First-principles data

Y2DyK3O6 (C2/m)
functional: HSE06
remark: 4f levels left out
theoretical energy gap: 5.59 eV

CsKPbCl6 (P312)
functional: r2SCAN+rVV10
valence-band hole effective mass within the ab plane: 46 m0
hole effective mass along [001]: 17 m0

Sn2PtIr (P-3m1)
functional: r²SCAN
resistivity–mean free path product along the worst axis: 15.3 ×10⁻¹⁶ Ω m²

Ni14CrMo (P4/mmm)
functional: r²SCAN
Cr atomic magnetic moment μ(Cr): -2.65 μB

AgPd2Mn (P4/mmm)
functional: r²SCAN
saturation magnetization: 0.87 T
spin polarisation P(E_F): -2 %

Ti2CuBa2F14 (C2/c)
functional: HSE06
theoretical E_g (direct): 5.08 eV

PbAc2I2 (R-3m)
functional: r2SCAN+rVV10
electron band mass: 0.41 m0

Pt9Sn2Bi (P4/mmm)
functional: r²SCAN
principal EFG component V_zz at the Sn site: -1.83 ×10²¹ V/m²
electric field gradient asymmetry η at the tin nucleus: 0.00
principal EFG component V_zz at the Bi site: 11.9 ×10²¹ V/m²
electric field gradient asymmetry η at the bismuth nucleus: 0.00
Bi quadrupolar coupling magnitude: 121 MHz
Bi NQR frequency ν_NQR (highest line): 20.2 MHz

Nb4BiSe8 (Imm2)
functional: r²SCAN
V/N: 24.0 Å^3/atom

Bi2NaKCl8 (P2/m)
functional: r2SCAN+rVV10 shifted to the HSE06 gap
n(589 nm) at 35° from the a axis: 1.90
RI at 589 nm (along b): 2.01
refractive index at 39° from [001] at a wavelength of 589 nm: 2.02

GaCoGe (P4/nmm)
functional: r²SCAN
d(log moment)/d(log volume): 1.87
bulk modulus: 129 GPa

Cu2Fe2Sr3As4 (P2/c)
functional: r²SCAN
electron occupation of the 4p subshell per arsenic atom: 4.6
normalized first moment of the occupied As 4p projected density of states about E_F: -3.03 eV

SrAl3B4O12 (R32)
functional: r²SCAN
valence-band hole effective mass within the ab plane: 5.5 m0
hole effective mass along [001]: 5.4 m0

V2AmK2RbO8 (P-3m1)
functional: r2SCAN shifted to the HSE06 gap
lowest photon energy with direct absorption coefficient α_dir ≥ 1 μm⁻¹: 3.17 eV
theoretical energy difference ΔE (absorption onset minus band gap): 0.05 eV
lowest photon energy with direct absorption coefficient α_dir ≥ 10 μm⁻¹: 3.21 eV
α_dir(589 nm): 0.00 per μm
maximum theoretical PV efficiency for a 0.5-micrometer-thick absorber (direct absorption only): 1.7 %

K2CsBAs2 (C2/c)
functional: r2SCAN+rVV10
B–As nearest-neighbor distance: 1.87 Å
K–B nearest-neighbor distance: 3.14 Å
Cs–B nearest-neighbor distance: 3.44 Å

K3NpO4 (P2/c)
functional: r²SCAN
valence band effective density of states N_v at 300 K: 1.1e+21 cm^-3
splitting between the top valence band and the next same-spin band: 0.03 eV
separation of the valence-band edges of the two spin channels: 1.85 eV